At the DFT-r2SCAN level, monoclinic Pd5B [C2/m] shows a net magnetization of 0.00 μ_B/atom.
At the DFT-r2SCAN level, orthorhombic Rb2Au3In [Pmma] shows a bulk elastic modulus of 36 GPa.